Simulation summary

## FeTiO3 (Cc)
r2SCAN+U results
Pugh's ratio B/G: 2.47
compressional wave velocity: 7.61 km s⁻¹
transverse elastic wave velocity vt: 3.90 km s⁻¹
Debye sound velocity vD: 4.37 km s⁻¹
ΘD: 593 K
lower limit of lattice thermal conductivity: 1.8 W/m·K

## rhombohedral ScGa(BO3)2 (R-3, #148)
r2SCAN results
Pugh's ratio B/G: 1.94
compressional wave velocity: 8.89 km s⁻¹
transverse elastic wave velocity vt: 4.91 km s⁻¹
Debye sound velocity vD: 5.48 km s⁻¹
ΘD: 776 K
lower limit of lattice thermal conductivity: 2.4 W/m·K